Calculated properties

Within AM05, a strontium-on-titanium substitution in LiNbO3-type magnesium titanate (1 in every 8 substituted) (remark: doubtful: it includes the strain energy of another functional's geometry) is found to have a substitutional energy of 7.11 eV. Within HSE06, a tellurium-on-bromine substitution in Tl2PdCl3Br (Amm2) (1 in every 4 substituted) (remark: doubtful: it includes the strain energy of another functional's geometry) is found to have a substitutional energy of 1.90 eV. A niobium-on-platinum substitution in PtTe (R-3m) (1 in every 14 substituted) was studied in optB88-vdW (remark: doubtful: it includes the strain energy of another functional's geometry), where its substitutional energy equals -0.39 eV. Within LDA, a ruthenium-on-tin substitution in rock-salt tin telluride (1 in every 16 substituted) (remark: doubtful: it includes the strain energy of another functional's geometry) is found to have a substitutional energy of 2.09 eV. Within r2SCAN, an aluminum-on-carbon substitution in Y2CN2O2 (P63/mmc) (1 in every 6 substituted) is found to have a substitutional energy of 3.78 eV. Within r2SCAN, a palladium-on-titanium substitution in Ti2InN (P63/mmc) (1 in every 16 substituted) is found to have a substitutional energy of 2.12 eV. Within r²SCAN+D3(BJ), an iodine-on-selenium substitution in Ga2SeS (R3m) (1 in every 7 substituted) is found to have a substitutional energy of 2.04 eV. A molybdenum-on-copper substitution in PtCu3 (Pm-3m) (1 in every 24 substituted) was studied in rev-vdW-DF2 (remark: doubtful: it includes the strain energy of another functional's geometry), where its substitutional energy equals 0.61 eV. Within r2SCAN, a lithium-on-lead substitution in α-lead dioxide (1 in every 8 substituted) (remark: doubtful) is found to have a substitutional energy of 3.84 eV. Au substituting for Rh in Y2IrRh (P4/mmm) (1 in 8) was studied in r2SCAN, where its substitutional energy equals -0.03 eV. Se substituting for Br in RbZn2BO3Br2 (R32) (1 in 8) was studied in r²SCAN+D4, where its substitutional energy equals 2.92 eV. Within MACE-MPA-0 (machine-learned potential), a cesium-on-barium substitution (14-fold site) in Ba5P4 (Cmce) (1 in every 20 substituted) is found to have a substitutional energy of 1.15 eV. An indium-on-zinc substitution in Sr2Zn2Sb2O (P63/mmc) (1 in every 12 substituted) was studied in r²SCAN+D3(BJ) (remark: doubtful: it includes the strain energy of another functional's geometry), where its substitutional energy equals 1.29 eV. A ruthenium-on-titanium substitution in NiAs-type titanium monosulfide (1 in every 18 substituted) was studied in HSE06 (remark: doubtful: it includes the strain energy of another functional's geometry), where its substitutional energy equals 3.05 eV. A lead-on-hafnium substitution (site 1 of 2) in Hf5TiN6 (R32) (1 in every 20 substituted) was studied in PET-OMat-S (machine-learned potential), where its substitutional energy equals 6.70 eV. A selenium-on-tellurium substitution (3-fold site) in BiTeO4 (P1) (1 in every 8 substituted) was studied in OFR2 (remark: doubtful: it includes the strain energy of another functional's geometry), where its substitutional energy equals 1.16 eV. Within r2SCAN, Bi substituting for Sb in Hf3Zr3AuSb2 (P31m) (1 in 6) is found to have a substitutional energy of 1.02 eV. Within HSE06, As substituting for Sn in SnSb2Te4 (R-3m) (1 in 4) (remark: doubtful: it includes the strain energy of another functional's geometry) is found to have a substitutional energy of 1.60 eV. Within HSE06, a chlorine-on-tellurium substitution (next to 2 Cd and 2 Zn) in CdZn3Te4 (P-4m2) (1 in every 16 substituted) is found to have a substitutional energy of 0.96 eV. A scandium-on-palladium substitution (4-fold site) in palladium silicide (P31m) (1 in every 18 substituted) was studied in r2SCAN, where its substitutional energy equals 0.70 eV. Within HSE06, Ca substituting for Zr (15-fold site) in Mn5Si3-type Zr5Si3 (P63/mcm) (1 in 20) is found to have a substitutional energy of 1.60 eV. Within HSE06, a tungsten-on-titanium substitution (site 3 of 3) in HfNbTi3C5 (R3m) (1 in every 12 substituted) is found to have a substitutional energy of 1.89 eV. Ge substituting for Al in HfCu2Al (P63/mmc) (1 in 8) was studied in vdW-DF3-opt1 (remark: doubtful: it includes the strain energy of another functional's geometry), where its substitutional energy equals 0.21 eV. Within HSE06, Mg substituting for Zn in UNi4Zn (F-43m) (1 in 4) is found to have a substitutional energy of 0.33 eV. Within r2SCAN, Sn substituting for Al (next to 4 As) in InAl3As3Sb (Pm) (1 in 12) is found to have a substitutional energy of 1.85 eV. A vanadium-on-zirconium substitution (6-fold site) in ZrWC2 (P3) (1 in every 9 substituted) was studied in HSE06 (remark: doubtful: it includes the strain energy of another functional's geometry), where its substitutional energy equals 0.56 eV. A selenium-on-sulfur substitution (site 3 of 8) in NbWS4 (R3m) (1 in every 24 substituted) was studied in r²SCAN-L (remark: doubtful: it includes the strain energy of another functional's geometry), where its substitutional energy equals 0.47 eV. Within r2SCAN, an aluminum-on-vanadium substitution in MgVO3 (Cmcm) (1 in every 8 substituted) (remark: doubtful: the cell's symmetry or starting geometry may have kept it from a lower structure) is found to have a substitutional energy of 0.15 eV. A tantalum-on-scandium substitution in Sc2Rh5B2Ge (P4/mbm) (1 in every 8 substituted) was studied in rev-vdW-DF2 (remark: doubtful: it includes the strain energy of another functional's geometry), where its substitutional energy equals 1.82 eV. A hafnium-on-zirconium substitution in Zr2Zn3Al3 (Pmmm) (1 in every 8 substituted) was studied in PBEsol, where its substitutional energy equals 0.35 eV. A platinum-on-nickel substitution (site 2 of 2) in alpha-nickel molybdate (C2/m) (1 in every 4 substituted) was studied in PBEsol, where its substitutional energy equals 2.54 eV. A thallium-on-indium substitution in La3In4Ge (I4/mcm) (1 in every 16 substituted) was studied in optB88-vdW (remark: doubtful: it includes the strain energy of another functional's geometry), where its substitutional energy equals 0.24 eV.